Calculated properties

## SnSiS3 (Pna2_1)
r²SCAN+rVV10 results
ΔEf: -0.6 eV/atom

## TiBaRa2O5 (C2/m)
DFT-r2SCAN results
ΔEf: -3.0 eV/atom

## Ni4MgAc (F-43m)
DFT-r2SCAN results
ΔEf: -0.1 eV/atom

## ThAuN (R-3m)
r²SCAN+rVV10 results
ΔEf: -1.4 eV/atom

## Cu2La4S3 (P-3m1)
DFT-PBE results
ΔEf: -1.5 eV/atom

## MnMoP (Pnma)
DFT-r2SCAN results
ΔEf: -0.5 eV/atom

## CdI (P2_1/m)
r²SCAN+D4 results
ΔEf: -0.5 eV/atom

## Tc2VTi (Fm-3m)
r²SCAN+rVV10 results
ΔEf: -0.5 eV/atom

## PtSr2H2 (P-3m1)
DFT-r2SCAN results
ΔEf: -0.6 eV/atom

## OsMgSi (Pnma)
DFT-PBEsol results
ΔEf: -0.3 eV/atom

## ZrTh3S4 (Cmmm)
DFT-r2SCAN results
ΔEf: -1.9 eV/atom

## L12 Ir3Zr
DFT-r2SCAN results
ΔEf: -0.8 eV/atom

## Sr2BiCoO6 (P21/c)
r²SCAN+U results
ΔEf: -2.0 eV/atom

## Ni2UAs2 (P4/nmm)
DFT-r2SCAN results
ΔEf: -0.7 eV/atom

## Pa3O4N2Br (R-3m)
DFT-PBE results
ΔEf: -2.8 eV/atom

## AgCu2Mg (Pmmn)
DFT-PBEsol results
ΔEf: 0.0 eV/atom

## BaAlO4B (C2/c)
DFT-r2SCAN results
ΔEf: -3.1 eV/atom

## Cu3Lu2CaSi3 (P-6m2)
DFT-r2SCAN results
ΔEf: -0.6 eV/atom

## BaPoO3 (R-3)
DFT-r2SCAN results
ΔEf: -1.9 eV/atom

## Ti2Al3LiO9 (P3)
DFT-r2SCAN results
ΔEf: -3.2 eV/atom

## PtCa4O6 (C2/m)
DFT-r2SCAN results
ΔEf: -2.6 eV/atom

## ThAl2CaO6 (Pmc2_1)
DFT-r2SCAN results
ΔEf: -3.6 eV/atom

## TiV2Fe5Ge2 (R-3m)
DFT-r2SCAN results
ΔEf: -0.2 eV/atom

## benitoite-type TiBaGe3O9
DFT-r2SCAN results
ΔEf: -2.4 eV/atom